DFT results

## monoclinic Pd₈Au₂Te (C2/m), (110) surface plane, d_slab = 11.6 Å
r²SCAN results
specific surface energy: 1.5 J/m^2

## orthorhombic Ca₄Pd₃Cu (Pmm2)
r²SCAN results
electronic DOS in a window of about ±0.4 eV centered on the Fermi energy: 0.341 states/eV per atom

## Hf2Nb2VC5 (R-3m), neutral C vacancy (next to 6 Hf), 40-atom cell, from the pure elements
mBEEF results
remark: doubtful: it includes the strain energy of another functional's geometry
E_form: 1.9 eV

## Nb2Ru (P-3m1), (10-10) surface, 11.7 Å film
PBEsol results
electronic DOS in a window of about ±0.2 eV centered on the Fermi energy: 0.873 states/eV per atom

## c-Zr3N4 (I-43d), Pb substituting for Zr, 1 in 12
HISS results
theoretical width of the largest electronic gap close to E_F: 2.072 eV
theoretical E_gap (HOMO-LUMO): 2.072 eV
measured: undoped Zr3N4 (cubic (c-Zr3N4), I-43d): band gap 1.6 eV

## orthorhombic Pt₅PdZn₂ (Pbam), Hg replacing Zn, site fraction 1/8
r²SCAN results
substitutional energy: 1.5 eV

## monoclinic SrCaYAgSe₄ (P2/m)
HSE06 results
volume: 26 Å³ per atom

## tetragonal V₂Pt₃ (I4/mmm), (110) surface plane, d_slab = 5.7 Å
r²SCAN results
vacuum work function: 5.0 eV

## monoclinic H₂MnPCO₆ (C2/m), Ni replacing Mn, site fraction 1/4
PBEsol results
total spin moment m_s of the cell: 17 μB
highest spin moment of any atom: 4.385 μB

## orthorhombic K₂H₂AlOF₅ (Cmcm), Zn replacing Al, site fraction 1/4
HSE06 results
cell parameter a: 9.517 Å
b lattice parameter: 7.981 Å
unit-cell edge length c: 7.711 Å
⟨d⟩ from the doped site to its 6 NNs: 1.940 Å
relative change in volume per atom: 0.603 %

## monoclinic TaMoReS₆ (Cm), nanosheet, 1L nanosheet
HSE06+D3 results
theoretical bandgap: 1.7 eV

## Ca2Pt2In (C2/c)
r²SCAN results
compression modulus: 77 GPa

## cubic Ni₆Zn₂N (Fm3̄m), (111) surface plane, d_slab = 12.5 Å
PBEsol results
electronic DOS in a window of about ±0.2 eV centered on the Fermi energy: 0.469 states/eV per atom

## blue gold (AuIn₂)
HSE06 results
electronic DOS in a window of about ±0.4 eV centered on the Fermi energy: 0.304 states/eV per atom

## orthorhombic BiGaO₃ (Pmc2₁)
MACE-MPA-0+D3(BJ) (machine-learned potential) results
compression modulus: 92 GPa

## tetragonal RuCo₄In₂Ga (I4mm)
PET-OMat-S (machine-learned potential) results
volume: 14 Å³ per atom

## rhombohedral CaI₂ (R3̄m), nanosheet, 4-layer
r2SCAN+D3(BJ) results
EA: 2.8 eV

## trigonal Ni₂AuCuSn₄ (P3̄m1), Bi replacing Sn (next to 3 Cu and 3 Ni), site fraction 1/16
PBEsol results
electronic DOS in a window of about ±0.4 eV centered on the Fermi energy: 0.444 states/eV per atom

## HfZr2SeSTe4 (Cm)
LDA results
electronic DOS in a window of about ±0.4 eV centered on the Fermi energy: 0.287 states/eV per atom

## tetragonal Sr₂TcO₄ (I4/mmm), (001) surface plane, d_slab = 19.2 Å
r²SCAN results
electronic DOS in a window of about ±0.2 eV centered on the Fermi energy: 0.315 states/eV per atom

## dhcp Al (P6₃/mmc), neutral vacancy (site 1 of 2), 36-site supercell, all Δμ = 0 relative to the elemental phases
WC results
remark: doubtful: it includes the strain energy of another functional's geometry
E_form: 0.7 eV

## monoclinic Pb₄O₂SBr₂ (C2/m)
SevenNet-0 (machine-learned potential) results
E_form: -1.0 eV/atom

## tetragonal Zr₃NbAl₁₂ (P4mm), neutral Zr-on-Al antisite (site 1 of 8), 64-site supercell, all Δμ = 0 relative to the elemental phases
PET-OMat-S (machine-learned potential) results
E_form: 0.6 eV

## marcasite FeS₂
PBEsol results
E_form: -0.7 eV/atom
measured: formation enthalpy -169.4 kJ/mol (marcasite, 298 K)

## Pd4Cu3Ga2 (P-3m1)
LDA results
remark: doubtful: it includes the strain energy of another functional's geometry
E_form: -0.4 eV/atom

## orthorhombic NbMo₅PtAg (Pmm2), neutral Mo-on-Nb antisite, 32-site supercell
r²SCAN results
average outward relaxation of the first-neighbor shell around the defect: -0.018 Å
maximum host-atom displacement: 0.040 Å

## rhombohedral LaRuCo₂ (R3m), Ba replacing La, site fraction 1/8
r²SCAN results
remark: doubtful: it includes the strain energy of another functional's geometry
substitutional energy: 1.3 eV

## orthorhombic Ca₂Pt₃AuGe₄ (C222)
PBEsol results
electronic DOS in a window of about ±0.4 eV centered on the Fermi energy: 0.433 states/eV per atom

## hexagonal Hf₃RhAu₂Al₃ (P6̄2m), (101̄0) surface plane, d_slab = 17.3 Å
PBEsol results
specific surface energy: 2.1 J/m^2

## YAg8 (I4/mmm), (110) surface, 12.4 Å film
rev-vdW-DF2 results
vacuum work function: 4.4 eV

## monoclinic Ta₂V₂C₃ (C2/m), (001) surface plane, d_slab = 14.9 Å
PBEsol results
electronic DOS in a window of about ±0.2 eV centered on the Fermi energy: 0.546 states/eV per atom

## Sr3P2 (P-3m1), (10-10) surface, 17.6 Å film
HISS+SOC results
theoretical bandgap: 0.7 eV